Calculated properties

| Formula | Symmetry | Case | Theory | Density of states within about 0.4 eV of the Fermi level [states/eV per atom] |
|---|---|---|---|---|
| PdAu6 intermetallic | P4/mmm | neutral palladium self-interstitial, 28-atom cell | GGA-PBEsol | 0.321 |